DFT results

At the r2SCAN level, rhombohedral YHfPd$_2$ (space group R-3m, rhombohedral) shows an Y 4d partial density of states at the Fermi level per eV per Y atom of 0.78, a Hf 5d partial density of states at the Fermi level per eV per Hf atom of 1.12 and a Pd 4d partial density of states at the Fermi level per eV per Pd atom of 0.16.

At the r2SCAN level, orthorhombic Tl$_3$FeO$_6$ (space group Cmc2$_1$, orthorhombic) shows a Tl 6s partial density of states at the Fermi level per eV per Tl atom of 0.002, a Tl 6p partial density of states at the Fermi level per eV per Tl atom of 0.002, a Fe 3d partial density of states at the Fermi level per eV per Fe atom of 0.10 and an O 2p partial density of states at the Fermi level per eV per O atom of 0.045.